initially bare a-HfO2 after replacement of 5.0 O/nm² with Br (2 Br per O replaced) (1.20 nm² slab cell) was studied in rev-vdW-DF2//r2SCAN+rVV10 (remark: a rebuilt layer, which a real surface needn't reach; one patch of a glass that a learned potential made), where its vacuum potential energy step change from the unmodified surface, relative to the deep-slab potential equals 0.98 eV.